DFT results

Formula & Case & Method & V$_{cryst}$ (AIMD, 1200 K) [Å³ per atom] \\
\hline
rocksaline MgWN$_2$ & temperature: 1200, phases: crystal & r2SCAN & 9.94 \\